Calculated properties

B-doped polar orthorhombic ZrO2 (Pca2₁) with B on 6.25% of cation sites and charge-compensating vacancies on 1.56% of O sites, fully relaxed (zero stress), one Zr30B2O63 SQS realization, single ferroelectric domain, Voigt axes 1 ∥ long lattice vector and 3 ∥ P counted from fluorite
functional: r²SCAN
remark: not checked against measurements
second-order elastic constant C11: 325 GPa
second-order elastic constant C22: 345 GPa
second-order elastic constant C33: 343 GPa
second-order elastic constant C23: 123 GPa
second-order elastic constant C13: 107 GPa
second-order elastic constant C12: 129 GPa

wurtzite GaN with B on 16.7% of the cation sites, (0001) film at +1% biaxial strain, one quasi-random Ga40B8N48 cell, single domain
functional: r²SCAN+rVV10
remark: not checked against measurements; linear only in small strains
second-order elastic constant C11: 377 GPa
second-order elastic constant C12: 127 GPa
second-order elastic constant C13: 125 GPa
second-order elastic constant C33: 296 GPa
second-order elastic constant C44: 110 GPa